First-principles data

| compound | system | theory | remark | result |
|---|---|---|---|---|
| HF-assisted hydrolysis of the Si–F bond in Si(OH)F2-F in aqueous solution | explicit solvation by 3 further H2O, 1 mol dm⁻³ etchant, associative mechanism as an alternative to the lowest route found | DLPNO-CCSD(T)/CBS//B3LYP-D4 plus ωB97M-V/SMD solvation | this method missed its lab check | activation free energy at 25 °C (largest rise from the reactants or any earlier minimum) 74.0 kJ mol⁻¹ |
| Si–O bond cleavage in Si(OH)3-OSi(OH)3 (a cluster model of SiO2) by H3PO4 in aqueous solution | explicit solvation by 3 further H2O, 1 mol dm⁻³ etchant, associative mechanism as an alternative to the lowest route found | PBE0-D3(BJ)/SMD//B3LYP-D4 | this method missed its lab check | activation free energy at 25 °C (largest rise from the reactants or any earlier minimum) 69.0 kJ mol⁻¹ |
| Ga–O bond cleavage in Ga(OH)F(H2O)-OGa(OH)2(H2O) (a cluster model of Ga2O3) by H3PO4 in aqueous solution | 3 additional explicit water molecules, 1 M etchant, alternative to the lowest pathway found, incoming group binds to the metal first | r2SCAN-D4/SMD//B3LYP-D4 | this method missed its lab check; the metal has fewer neighbors than in many solids, so may react far more easily than its film; the metal may hold too few waters; ωB97M-V's barriers on metals are below measured ones; forms with a further bridge, which can be much lower, were left out | activation free energy at 25 °C (largest rise from the reactants or any earlier minimum) 46.4 kJ mol⁻¹ |
| reaction in which H2O2 in water oxidizes the germanium–silicon bond of the SiGe model cluster GeH3-SiH3 | multistep oxidation in 1 M etchant with 3 extra explicit solvent waters | PBE0-D3(BJ)/SMD//B3LYP-D4 | this method missed its lab check; ωB97M-V's barriers for Ge and SiGe are far above those from measured etch rates | activation free energy at 25 °C (largest rise from the reactants or any earlier minimum) 121.7 kJ mol⁻¹; log10(k_Eyring/s⁻¹) per bond at 25 °C with 1 mol/L etchant -8.5 |
| the aqueous cleavage of the Si-N bond of Si(NH2)2F-NHSiH3 (a cluster model of silicon nitride) by water | no further explicit waters, etchant at 1 mol/L, associative path | PBE0-D3(BJ)/SMD//B3LYP-D4 | this method missed its lab check; probably overstates the barrier, as another protonated group would leave first; ωB97M-V's Si-N barriers are far below those from measured etch rates | activation free energy at 25 °C (largest rise from the reactants or any earlier minimum) 106.2 kJ mol⁻¹; log10 k (Eyring, per bond, k in s⁻¹, 25 °C, pure water) -5.8 |
| Ti–O bond cleavage in Ti(OH)3-OTi(OH)3 (a cluster model of TiO2) by H3PO4 in aqueous solution | explicit solvation by 3 further H2O, 1 mol dm⁻³ etchant, mechanism in which the metal first coordinates the new ligand | r2SCAN-D4/SMD//B3LYP-D4 | this method missed its lab check; rough, as its top isn't a saddle; B3LYP-D4 and ωB97M-V disagree, so the saddle may be misplaced; the metal has fewer neighbors than in many solids, so may react far more easily than its film; the metal may hold too few waters; ωB97M-V's barriers on metals are below measured ones; forms with a further bridge, which can be much lower, were left out | activation free energy at 25 °C (largest rise from the reactants or any earlier minimum) 45.7 kJ mol⁻¹; log10(k_Eyring/s⁻¹) per bond at 25 °C with 1 mol/L etchant 4.8 |
| aqueous cleavage of the Si-O bond of Si(CH2Cl)(OH)2-OSiH3 (a cluster model of a low-k film or a silane's monolayer) by water | model with 3 extra explicit waters, reacting associatively in pure water | r2SCAN-D4/SMD//B3LYP-D4 | this method missed its lab check | activation free energy at 25 °C (largest rise from the reactants or any earlier minimum) 76.7 kJ mol⁻¹; log10 k (Eyring, per bond, k in s⁻¹, 25 °C, pure water) -0.6 |
| hydrolytic cleavage of the silicon–oxygen bond of the SiO2 model compound Si(OSiH3)2Cl-OSiH3 by H3O⁺ in aqueous acid | extra explicit waters: 3, etchant: 1 M, mechanism: associative | ωB97M-V/SMD//B3LYP-D4 | this method missed its lab check; a lower path may exist; probably too high, as the hydronium must stay beside the bond | activation free energy at 25 °C (largest rise from the reactants or any earlier minimum) 115.9 kJ mol⁻¹; log10(k_Eyring/s⁻¹) per bond at 25 °C with 1 mol/L etchant -7.5; decimal logarithm of the second-order Eyring rate coefficient per bond in dm³ mol⁻¹ s⁻¹ at 25 °C and infinite dilution -7.5 |
| aqueous etch step in which H2O, aided by ethylenediamine (en), breaks the Si-O bond of the SiO2 model cluster Si(OSiH3)2F-OSiH3 | extra explicit waters: 3, etchant: 1 M, mechanism: associative | LC-ωPBE-D3(BJ)/SMD//B3LYP-D4 | this method missed its lab check | activation free energy at 25 °C (largest rise from the reactants or any earlier minimum) 42.6 kJ mol⁻¹; log10(k_Eyring/s⁻¹) per bond at 25 °C with 1 mol/L etchant 5.3 |
| the aqueous cleavage of the Si-Si bond of Si(SiH3)2F-SiH3 (a cluster model of silicon) by OH⁻ | 3 further explicit waters, etchant at 1 mol/L, an alternative to the lowest path found, associative path | ωB97M-V/C-PCM//B3LYP-D4 | this method missed its lab check | activation free energy at 25 °C (largest rise from the reactants or any earlier minimum) 28.0 kJ mol⁻¹ |
| aqueous cleavage of the Si-N bond of Si(NH2)-NH at a corner of the cage Si4(NH)6, whose other corners bear H (a cluster model of silicon nitride) by acid hydrolysis with H3O⁺ | 3 additional explicit waters, etchant concentration 1 mol/L, direct mechanism with no adduct formation, alternative to the lowest-energy path located | ωB97M-V/SMD//B3LYP-D4 | this method missed its lab check; ωB97M-V's Si-N barriers are far below those from measured etch rates | activation free energy at 25 °C (largest rise from the reactants or any earlier minimum) 16.9 kJ mol⁻¹ |
| the aqueous cleavage of the Si-N bond of Si(NHSiH3)2F-NHSiH3 (a cluster model of silicon nitride) by water | 3 further explicit waters, in pure water, an alternative to the lowest path found, associative path | r2SCAN-D4/SMD//B3LYP-D4 | this method missed its lab check; ωB97M-V's Si-N barriers are far below those from measured etch rates | activation free energy at 25 °C (largest rise from the reactants or any earlier minimum) 53.2 kJ mol⁻¹ |
| hydrolysis in liquid water of the Si–C linkage of a Si(CH3)2(OH)-CH3 cluster representing a low-dielectric-constant organosilicate | 3 further explicit waters, in pure water, dissociative path | ωB97M-V/C-PCM//B3LYP-D4 | this method missed its lab check | activation free energy at 25 °C (largest rise from the reactants or any earlier minimum) 213.1 kJ mol⁻¹; log10 k (Eyring, per bond, k in s⁻¹, 25 °C, pure water) -24.5 |
| aqueous cleavage of the Ga-O bond of Ga(OH)2(H2O)-OSn(OH)3 (a cluster model of an oxide of In, Ga, Zn or Sn, such as IGZO or ITO) by oxalic acid | explicit solvation by 3 further H2O, 1 mol dm⁻³ etchant, mechanism in which the metal first coordinates the new ligand | PBE0-D3(BJ)/SMD//B3LYP-D4 | this method missed its lab check; the metal has fewer neighbors than in many solids, so may react far more easily than its film; the metal may hold too few waters; ωB97M-V's barriers on metals are below measured ones; forms with a further bridge, which can be much lower, were left out | activation free energy at 25 °C (largest rise from the reactants or any earlier minimum) 55.6 kJ mol⁻¹; log10(k_Eyring/s⁻¹) per bond at 25 °C with 1 mol/L etchant 3.1 |
| Si(OH)3-NHSiF3 + H2O reaction in aqueous solution (Si–N cleavage, silicon nitride cluster model) | model with 3 extra explicit waters, reacting associatively in pure water | PBE0-D3(BJ)/SMD//B3LYP-D4 | this method missed its lab check; ωB97M-V's Si-N barriers are far below those from measured etch rates | activation free energy at 25 °C (largest rise from the reactants or any earlier minimum) 80.2 kJ mol⁻¹; log10 k (Eyring, per bond, k in s⁻¹, 25 °C, pure water) -1.3 |
| aqueous Si-Ge scission with HF2⁻ as the etching species (SiH3-GeH3 cluster for SiGe) | extra explicit waters: 3, etchant: 1 M, mechanism: associative | DLPNO-CCSD(T)/CBS//B3LYP-D4 plus ωB97M-V/SMD solvation | this method missed its lab check; ωB97M-V's barriers for Ge and SiGe are far above those from measured etch rates | activation free energy at 25 °C (largest rise from the reactants or any earlier minimum) 86.4 kJ mol⁻¹; log10(k_Eyring/s⁻¹) per bond at 25 °C with 1 mol/L etchant -2.3 |